Crystal, Space group, Case, Theory, Remark, Orientationally averaged effective hole mass (harmonic average) [m_0]
NaLiTiF6, P312, -, OFR2, doubtful, 2.375
Mg2Be4Se3Te3, P3m1, in the unit cell of Cd2Be4Se3Te3, SG4, -, 0.432